DFT-r2SCAN run on hexagonal LaMn3Ge2 in P6_3/mmc, Cu atom occupying a Mn lattice site (CuMn) (7-fold site), Cu doping level: 16.7% (remark: doubtful: the cells may be in different spin or electronic states, so their differences needn't come from the stated change) finished: unit-cell parameter a = 4.222 Å, cell length c = 14.36 Å, average distance from the dopant site to its 7 nearest neighbors = 2.561 Å, ΔV_atom/V_atom = -3.122 %
DFT-HSE06 run on rhombohedral lithium niobite (LiNbO2) in R3m, (11-20) facet, slab thickness = 7.2 Å finished: CBM depth below vacuum = 2.42 eV
DFT-HSE06 run on monoclinic Co2Cu5 in C2/m finished: calculated energy gap = 0.00 eV
DFT-HSE06 run on ScZrZn2, thin film exposing the (010) face, ~14 Å thick ({110} of the parent cubic lattice), outermost Sc replaced by Y finished: vacuum work function = 3.65 eV
rVV10 run on SiSbTe3 in R-3 finished: elastic constant C33 = 30.54 GPa, elastic constant C44 = 12.27 GPa, Poisson's ratio (Voigt–Reuss–Hill average) = 0.279
DFT-HSE06 run on monoclinic Ti2Ru5Al3(110) slab in P2/m, slab thickness = 11.1 Å (remark: doubtful: it includes the strain energy of another functional's geometry) finished: surface energy per unit area = 2.95 J/m²
DFT-HSE06 run on tetragonal Ti2NbAl5(100) slab in I4/mmm, slab thickness = 3.9 Å finished: vacuum work function = 4.28 eV
r²SCAN+rVV10 run on Pb3Mn3P2TeO14 in P321, neutral Te-on-Pb antisite, 46-atom cell (remark: not the ground state) finished: net spin magnetic moment per cell = 30 μ_B, max. atomic spin moment m_s = 4.261 μ_B
DFT-HSE06 run on rhombohedral Au3In3Sb in R-3, Pb atom occupying an In lattice site (PbIn), on 1 of 12 sublattice sites finished: density of states N(E) averaged over approximately E_F ± 0.4 eV = 0.319 states/eV per atom
DFT-r2SCAN run on rock-salt CrN in Fm-3m, Hf substituting for Cr, 6.25% Hf (remark: not the ground state) finished: density of states N(E) averaged over approximately E_F ± 0.4 eV = 0.223 states/eV per atom, spin polarisation in the vicinity of the Fermi level = 54.49 %, net spin magnetic moment per cell = 44.4 μ_B, max. atomic spin moment m_s = 2.631 μ_B
MS0 run on orthorhombic Ti2CoIrGe2 in Pmc2_1 (remark: doubtful: it includes the strain energy of another functional's geometry) finished: heat of formation = -0.75 eV per atom
DFT-HSE06 run on tetragonal Ti2Ge(001) slab in I4/mmm, slab thickness = 21.4 Å finished: density of states N(E) averaged over approximately E_F ± 0.2 eV = 0.756 states/eV per atom
DFT-r2SCAN run on BaCu2P2 in P4/nmm, (100) surface, 4.2 Å film finished: surface energy per unit area = 0.66 J/m²
DFT-r2SCAN run on rhombohedral In4Al4PAs7 in R3m, neutral vacancy on the In sublattice (VIn) (site 1 of 4), supercell of 48 atoms finished: average outward displacement of the defect's nearest neighbors = -0.258 Å, largest displacement of a host atom = 0.367 Å
DFT-HSE06 run on tetragonal TiTaMo2(110) slab in P4mm, slab thickness = 11.1 Å finished: calculated energy gap = 0.00 eV
DFT-PBEsol run on tetragonal CrGaAl2 in I4/mmm, neutral Al on the Ga site (AlGa), 32-atom host supercell, chemical potentials taken from the elemental phases finished: defect formation enthalpy ΔH_f = -0.03 eV
MACE-MPA-0+D3(BJ) (machine-learned potential) run on monoclinic Sb2SSeTe in C2/m finished: bulk modulus K = 28 GPa
DFT (LDA) run on orthorhombic SbAsS3 in Pnma, Bi atom occupying a Sb lattice site (BiSb), on 1 of 8 sublattice sites (remark: doubtful: it includes the strain energy of another functional's geometry) finished: energy of substitution = -0.04 eV
SevenNet-0 (machine-learned potential) run on triclinic Cd5Hg3Se6Te2 in P1, neutral vacancy on the Se sublattice (VSe) (site 3 of 6), 32-atom host supercell, chemical potentials taken from the elemental phases finished: defect formation enthalpy ΔH_f = 2.63 eV
DFT-HSE06 run on orthorhombic copper germanium sulphide (Cu2GeS3) in Imm2, Be atom occupying a Ge lattice site (BeGe), on 1 of 5 sublattice sites finished: density of states N(E) averaged over approximately E_F ± 0.4 eV = 0.162 states/eV per atom
DFT-r2SCAN run on monoclinic SnZnO2(010) slab in Pm, slab thickness = 11.9 Å finished: CBM depth below vacuum = 3.17 eV
TASK run on wolframite-type indium orthovanadate, Cd atom occupying a vanadium lattice site (Cd(V)), on 1 of 4 sublattice sites finished: net spin magnetic moment per cell = 3 μ_B, max. atomic spin moment m_s = 0.470 μ_B
DFT-r2SCAN run on MgLa2GeO6 in R-3, Cr substituting for Ge, 1 in 4 finished: net spin magnetic moment per cell = 2 μ_B, max. atomic spin moment m_s = 1.789 μ_B
rev-vdW-DF2 run on BiSbSe2Te in R3m, sheet, 1 layer finished: ionization energy = 5.81 eV